DFT results

| compound | case | functional | remark | result |
|---|---|---|---|---|
| the gas-phase dissociation ZnEt → Zn + C2H5 | - | PBE0-D3(BJ)//ωB97X-D3(BJ) | not checked against measurements | 0 K bond dissociation energy 0.47 eV |
| the Σ21 (541)[-111] symmetric tilt grain boundary in rock-salt TiN | - | PBEsol | not checked against measurements | GB energy 2.485 J/m2 |
| solid W(C4H6)(C5H5)(allyl) (C4H6 has SMILES C=CC=C) | hypothetical molecular crystal built by substitution into the Mo analogue's structure, P21/c, 4 f.u. per primitive cell | rev-vdW-DF2 | - | average W–C bond length 2.304 Å; shortest intermolecular carbon–hydrogen contact distance 2.61 Å; shortest nonbonded H...H distance between molecules 2.18 Å; shortest nonbonded C...C distance between molecules 3.43 Å |
| gaseous SeCl(NCO)⁺ | doublet, cation of: chloro(isocyanato)selenium | ωB97X-D3(BJ) | - | Hirshfeld charge on Se 0.68 e; Hirshfeld charge on Cl 0.14 e; Hirshfeld charge on the isocyanato ligand 0.17 e; spin population (Hirshfeld) of the selenium atom 0.62; spin population (Hirshfeld) of the chlorine atom 0.13; Hirshfeld spin population on the isocyanato ligand 0.24 |
| a-Si3N4 surface bearing 4.3 NH2 groups and 4.3 NH groups per nm² | reaction [C4H11N]* + MoCl5 → [C4H11N]·MoCl5 at a full inhibitor layer of butylamine (bound by BuNH2 → C4H11N*; 1.7 per nm²), 1.16 nm² surface unit cell | rev-vdW-DF2//r²SCAN+rVV10 | not checked against measurements; an unconfirmed saddle; its edge-sharing tetrahedra may be unusually reactive; one patch of a glass that a learned potential made; the slab has a lower form | transition-state level, with the zero of energy at the separated reactants -0.82 eV; activation energy from the adsorbed state 1.16 eV |
| clean GaAs(001)-β2(2×4) | reaction H2O(g) → OH* + H* (dissociative adsorption) at the two atoms of one dimer (bare As and bare As), the dimer is a top one, 2.55 nm² cell | r²SCAN+rVV10 | this method missed its lab check on barriers | activation barrier relative to the adsorbed state 3.00 eV; ΔE‡ measured from the infinitely separated reactants 2.11 eV; reverse activation energy 1.05 eV |
| 2,2,6,6-tetramethyl-3,5-heptanedione (enol) adsorbed on Si(100)-(2×1), with one Cl on each dimer atom | coverage 0.42 per nm², intact | ωB97M-V//r²SCAN+rVV10 | not checked against measurements | adsorption energy, defined as E(adsorbate/surface) − E(surface) − E(free adsorbate) -0.62 eV |
| interstitial F in amorphous Ga-Zn oxide (Ga:Zn = 1:5) | at a site where it rests at charge -1 as a fluoride ion, with F bonded to Zn at 1.93 Å, Zn at 1.99 Å, Fermi level at the conduction band minimum, against ½F2 | HSE06 | a learned potential made the glass; not checked against measurements; one site in one model | ΔEf (charge -1) -3.43 eV |